compound, system, theory, remark, energy relative to the bulk monoclinic (P21/c) phase and free H2O at 0 K [meV per cation]
a free-standing (112) film of 8 cation layers cut from tetragonal (P42/nmc) Hf0.5Zr0.5O2, "indexed on a 3.6 × 3.6 × 5.2 Å cell, Hf and Zr in alternate planes, with 4 H2O taken up on each face per 37 Å² cell", PBEsol on r2SCAN+rVV10 geometries, not checked against measurements; it may have no barrier to the lower form; only metastable, -83.1